Computed values

Task: estimate the r2SCAN+rVV10 result for the reaction Al(CH3)3(g) → Al(CH3)2* + CH3* (dissociative adsorption) at the two atoms of one dimer (bare Si and bare Si) on otherwise Cl-covered Si(001)-2×1 (2.36 nm² cell).
Answer: zero-point correction to the reaction energy (from the separated reactants to the product) 0.12 eV